DFT results

GGA-PBEsol predicts that polar orthorhombic (Pca21) Hf0.5Zr0.5O2 with Ti on 6.25% of the cation sites ((111) film, 0% biaxial strain, one Hf15Zr15Ti2O64 SQS, lowest-barrier unconstrained switching path found, 32 f.u.) (remark: not checked against measurements) has a switching barrier E_b of 46.4 meV per formula unit.

GGA-PBEsol gives wurtzite GaN doped with Si (18.8% of cation sites), charge-compensated by cation vacancies (6.25% of cation sites) (fully relaxed, one Ga36Si9N48 SQS, uniform switching through the layered hexagonal (P6_3/mmc) structure) (remark: not checked against measurements) a switching barrier E_b of 400.4 meV per formula unit, an energy difference between the reversed and initial states at fixed dopant positions of 9.1 meV per formula unit and a switched charge density along c divided by two (P_s) of 138.6 μC cm⁻².